Simulation summary

crystal  symmetry  case  method  remark  result
InBi  P4/nmm  Te substituting for Bi, 1 in 16  DFT-LDA  doubtful: it includes the strain energy of another functional's geometry  substitution energy -0.35 eV
Co$_3$Cu$_4$Ni  Pm, monoclinic  -  GGA-PBEsol  -  net magnetic moment 0.65 μB/atom
GaAl$_3$P$_3$As  P3m1, trigonal  (11$\bar{2}$0)-oriented surface, 3.9 Å slab  HISS  -  ionization energy 6.63 eV
CuIn$_5$  I4/mcm, tetragonal  Au$_{\mathrm{Cu}}$ defect, 1 in every 4 substituted  r²SCAN  -  density of states within about 0.4 eV of the Fermi level 0.368 states/eV per atom
MoCuAl$_2$  Cmmm, orthorhombic  -  r²SCAN  -  lattice constant a 5.684 Å; lattice constant b 7.208 Å; lattice constant c 2.789 Å
MnPt$_4$Fe$_5$  P4/m, tetragonal  -  GGA-PBEsol  -  formation energy -0.13 eV/atom
TiCrAlC  P-6m2  -  PBEsol+DMFT  -  largest lasting moment of a d shell in the paramagnet 0.434 μB; largest instantaneous moment of a d shell 1.987 μB
Sr$_4$Au$_3$Bi  I4/mmm, tetragonal  Ag$_{\mathrm{Au}}$ defect (site 1 of 2), 1 in every 15 substituted  r2SCAN+rVV10  -  substitution energy 0.92 eV
Sr$_2$PdZn  R3m, rhombohedral  -  GGA-PBEsol  -  density of states within about 0.2 eV of the Fermi level 0.627 states/eV per atom
Pb2CdSnSe4  P2/m  Al substituting for Cd, 1 in 4  HSE  -  theoretical gap between filled and empty levels 0.000 eV
bixbyite vanadium sesquioxide  -  Co$_{\mathrm{V}}$ defect (site 1 of 2), 1 in every 16 substituted  GGA-PBEsol  -  density of states within about 0.4 eV of the Fermi level 0.719 states/eV per atom; spin polarisation near the Fermi level 88.62 %; net spin moment of the cell 29.95 μB; largest spin moment on one atom 1.659 μB
fluorite neptunium dioxide  -  (311)-oriented surface, 8.0 Å slab  PBEsol+SOC  -  largest spin moment on one atom 2.845 μB; largest orbital moment on one atom, in size 2.990 μB
SrLaGa$_2$  P2$_1$/m, monoclinic  (010)-oriented surface, 6.5 Å slab  HSE12s  doubtful: it includes the strain energy of another functional's geometry  surface energy 0.83 J/m2
Ir$_2$Co$_2$NiAl$_5$  -  (110)-oriented film, thickness ≈ 8 Å, indexed as {101} in the underlying tetragonal cell, Si substituted for the outermost Al  HSE  -  density of states within about 0.2 eV of the Fermi level 0.258 states/eV per atom
Pd$_7$BiAs$_2$  Fmmm, orthorhombic  -  r²SCAN  -  density of states within about 0.4 eV of the Fermi level 0.448 states/eV per atom
SrRh2Zn  R-3m  -  r²SCAN  -  formation energy -0.34 eV/atom
AgGa$_2$Al$_5$  C2/m, monoclinic  V$_{\mathrm{Ga}}^{0}$ defect, 32 atoms per supercell, pure elements as reference  HSE  doubtful: it includes the strain energy of another functional's geometry  formation energy 0.46 eV
Sc$_8$As$_3$PSe$_4$  R$\bar{3}$m, rhombohedral  S$_{\mathrm{Se}}$ defect (site 1 of 2), 1 in every 8 substituted  GGA-PBEsol  -  density of states within about 0.4 eV of the Fermi level 0.395 states/eV per atom
MgPb$_4$Se$_5$  C2/m, monoclinic  (100)-oriented surface, 12.2 Å slab  vdW-DF-C09  doubtful: it includes the strain energy of another functional's geometry  surface energy 0.63 J/m2
Hf$_2$CSb  R$\bar{3}$m, rhombohedral  (11$\bar{2}$0)-oriented surface, 6.8 Å slab  r²SCAN  -  mean distance to the nearest neighbour 2.393 Å; distance between the film's outermost nuclei 5.755 Å; shortest distance between two atoms 2.158 Å
V$_2$NAs  P6$_3$/mmc, hexagonal  (11$\bar{2}$0)-oriented surface, 7.6 Å slab  HSE  -  theoretical band gap 0.00 eV
RuCuGa$_2$  P4/mmm, tetragonal  (110)-oriented surface, 4.4 Å slab  r²SCAN  -  mean distance to the nearest neighbour 2.588 Å; distance between the film's outermost nuclei 2.324 Å; shortest distance between two atoms 2.580 Å
SrMn$_2$F$_6$  P$\bar{3}$1m, trigonal  Li$_{\mathrm{i}}^{0}$ defect, calculated in a cell of 27 atoms  TM  doubtful: the moment doesn't fit the electron count, so bands are partly filled on this k-mesh  net spin moment of the cell 30.11 μB; largest spin moment on one atom 4.570 μB
ordered Zr$_{0.5}$Ti$_{0.5}$O$_2$  P2/c, monoclinic  Y$_{\mathrm{Zr}}$ defect, 1 in every 4 substituted  GGA-PBEsol  -  substitution energy 2.04 eV
Zr$_3$RuRh$_2$  P4/mmm, tetragonal  -  GGA-PBEsol  -  density of states within about 0.4 eV of the Fermi level 0.794 states/eV per atom
L12 Mn$_3$Ge  -  -  PBEsol+DMFT  -  largest lasting moment of a d shell in the paramagnet 2.844 μB; largest instantaneous moment of a d shell 3.205 μB
NbRh$_2$Al  P4/mmm, tetragonal  V$_{\mathrm{Al}}^{0}$ defect, 32 atoms per supercell, pure elements as reference  r2SCAN+SOC  -  formation energy 3.85 eV
Mg$_2$CuInSe$_4$  Cm, monoclinic  Hf$_{\mathrm{In}}$ defect, 1 in every 6 substituted  HSE  doubtful: it includes the strain energy of another functional's geometry  substitution energy -0.29 eV
SrPd$_2$Si$_2$  -  (100)-oriented film, around 8 angstroms thick, outermost palladium swapped out for zinc  vdW-DF-cx  -  density of states within about 0.2 eV of the Fermi level 0.364 states/eV per atom
Nb$_{12}$Ta$_3$Mo  Amm2, orthorhombic  -  GGA-PBEsol  -  volume 17.3 Å³/atom
MgHgSn2As4  I-4  Pb substituting for Sn (site 1 of 2), 1 in 8  r²SCAN  -  lattice constant a 6.138 Å; lattice constant c 12.01 Å; mean distance from the doped site to its 4 nearest neighbours 2.713 Å; change in volume per atom 0.758 %
AuGaSe$_2$  Cc, monoclinic  V$_{\mathrm{Ga}}^{0}$ defect, calculated in a cell of 32 atoms  HSE  doubtful: the moment doesn't fit the electron count, so bands are partly filled on this k-mesh  theoretical widest gap near the Fermi level 1.035 eV; theoretical gap between filled and empty levels 0.000 eV; net spin moment of the cell 0.750 μB; largest spin moment on one atom 0.257 μB